DFT results

Q: What does r2SCAN+SOC give for Hf2MoN3 in Immm?
A: The density of states within about 0.2 eV of the Fermi level is 0.345 states/eV per atom.

Q: What does MACE-MPA-0 (machine-learned potential) give for Al2 Pd1 Pt1 in P4/mmm?
A: The elastic constant C11 is 153.7 GPa, the elastic constant C12 is 172.6 GPa, the elastic constant C13 is 160.4 GPa, the elastic constant C33 is 217.6 GPa and the elastic constant C44 is 75.99 GPa.